compound	symmetry	method	G [GPa]	Young's modulus E [GPa]	Poisson's ratio ν	ρ [g/cm^3]	bulk modulus [GPa]	universal anisotropy factor AU
ZrGeTe₃	Pnma	r2SCAN+rVV10	14.1	34.9	0.24	5.71	20.5	1.4